DFT results

We ran r2SCAN meta-GGA on Ag2 F6 In1 in P42/mnm, #136 and found that its magnetic moment is 0.1 Bohr magnetons per atom.